First-principles data

CsAgSrCl4 [P21/m]; r2SCAN+rVV10; effective hole mass parallel to b 0.80 mₑ; hole band mass in a direction inclined at 9° to [100] 14 mₑ; hole effective mass at 9 degrees from the direction perpendicular to the ab plane 44 mₑ
PmSI [R-3m]; r2SCAN+rVV10; ab-plane hole mass 1.2 mₑ; hole effective mass along the c axis 0.59 mₑ
Y2MgNiO6 [P2_1/c]; r2SCAN+U; hole effective mass at 5 degrees from the direction perpendicular to the ab plane 1.4 mₑ; effective hole mass parallel to b 7.0 mₑ; hole band mass in a direction inclined at 5° to [100] 8.8 mₑ
cobalt metavanadate [C2/c]; r2SCAN+U; hole band mass in a direction inclined at 10° to [100] 6.4 mₑ; effective hole mass parallel to b 11 mₑ; hole effective mass at 10 degrees from the direction perpendicular to the ab plane 13 mₑ
CaLa2Cu2O7 [I4/mmm]; r²SCAN; ab-plane hole mass 0.30 mₑ
Cs2KAu3As2 [R-3m]; r2SCAN+rVV10; ab-plane hole mass 1.2 mₑ; hole effective mass along the c axis 0.67 mₑ
CsMg4P3 [P4/mmm]; r2SCAN+rVV10; ab-plane hole mass 1.9 mₑ; hole effective mass along the c axis 0.91 mₑ
MgZnO2 [R-3m]; r²SCAN; ab-plane hole mass 2.0 mₑ; hole effective mass along the c axis 2.6 mₑ
ScAlCO [P6_3mc]; r²SCAN; ab-plane hole mass 0.66 mₑ; hole effective mass along the c axis 3.9 mₑ
Rb2NbBr5Cl [I4mm]; r2SCAN+rVV10; ab-plane hole mass 14 mₑ
AgZn2AlO4 [I-42m]; r²SCAN; ab-plane hole mass 2.0 mₑ; hole effective mass along the c axis 7.4 mₑ
Zn2SnS4 [P-42m]; r²SCAN; ab-plane hole mass 1.0 mₑ; hole effective mass along the c axis 0.83 mₑ
C4H6FO6Tb [C2/m]; r2SCAN+rVV10; m* of holes at 16° from the c-axis 6.3 mₑ; effective hole mass parallel to b 8.4 mₑ; m_h at 16° to the (100) plane normal 24 mₑ
ZnCl2·3H2O [P-1]; r2SCAN+rVV10; hole mass along an axis tilted 4° from [10−1] 1.5 mₑ; m_h at 27° to the (100) plane normal 4.3 mₑ
Ca2SiTe4 [Pnma]; r2SCAN+rVV10; effective hole mass parallel to b 0.66 mₑ; effective hole mass parallel to a 1.2 mₑ; hole effective mass along the c axis 3.0 mₑ
K3Tl3NiF8 [R-3m]; r2SCAN+U; ab-plane hole mass 6.5 mₑ; hole effective mass along the c axis 3.6 mₑ
NaAg2CeCl8 [P2/m]; r2SCAN+rVV10; effective hole mass parallel to b 1.5 mₑ
Cs2ThBrCl5 [I4mm]; r2SCAN+rVV10; ab-plane hole mass 3.0 mₑ; hole effective mass along the c axis 1.5 mₑ
Li3Mn2Cr2O8 [P-1]; r2SCAN+U; hole effective mass at 22 degrees from the direction perpendicular to the ab plane 0.90 mₑ; hole mass m_h at 2° off the b-axis 1.9 mₑ; hole mass along an axis tilted 17° from [10−1] 6.5 mₑ
NaLiCa2Cl6 [R3]; r2SCAN+rVV10; ab-plane hole mass 7.2 mₑ; hole effective mass along the c axis 2.8 mₑ
KNpI6 [C2/m]; r2SCAN+rVV10; effective hole mass parallel to b 0.67 mₑ; m* of holes at 3° from the c-axis 1.6 mₑ; m_h at 3° to the (100) plane normal 32 mₑ
Rb2Pm2PaSe6 [C2/m]; r2SCAN+rVV10; effective hole mass parallel to a 42 mₑ
Na2LaPrS4 [P2/m]; r2SCAN+rVV10; effective hole mass m_h along the reciprocal axis a* 0.92 mₑ; hole effective mass along the c axis 2.5 mₑ; effective hole mass parallel to b 2.5 mₑ
K2SnBr6 [P21/c]; r2SCAN+rVV10; m* of holes at 11° from the c-axis 2.4 mₑ; effective hole mass parallel to b 4.3 mₑ; m_h at 11° to the (100) plane normal 4.6 mₑ